DFT results

Within r2SCAN, L12 CrNi3 (Pm-3m) is found to have a net magnetic moment of 0.55 μB per atom.
cubic ZrNbV<sub>4</sub> (#216) was studied in HSE12s, where its volume equals 15.4 Å³ per atom.